DFT results

Task: estimate the r2SCAN+rVV10 result for the reaction N-H* + AlCl3 → N-AlCl2* + HCl (first ligand exchange) on NH$_2$/NH-terminated β-Si$_3$N$_4$(0001) (6.0 NH$_2$ nm⁻², 6.0 NH nm⁻²) (surface supercell of 1.50 nm²).
Answer: length of the new Al-N bond in the product 1.83 Å

Q: What does r2SCAN+rVV10 give for the reaction N-H* + N-AlMe(OiPr)* → (N)2Al(OiPr)* + CH4 (later ligand exchange; following N-H* + AlMe2(OiPr) → N-AlMe(OiPr)* + CH4; the grafted Al is bonded to one N and one NH2 of the surface) on AlN(10$\bar{1}$0) passivated with NH$_2$ on Al and H on N, one on each top-layer atom (surface supercell of 0.93 nm²) (remark: may be largely strain)?
A: The length of the new Al-N bond in the product is 1.83 Å.

Q: What does r2SCAN+rVV10 give for the reaction AlCl3(g) → AlCl2* + Cl* (dissociative adsorption; AlCl2 goes to the N atom and Cl to the Ga atom) at two bonded surface atoms (bare Ga and bare N) on bare GaN (11$\bar{2}$0) surface (simulation cell of area 1.14 nm²)?
A: The length of the new Al-N bond in the product is 2.00 Å and the length of the new Cl-Ga bond in the product is 2.16 Å.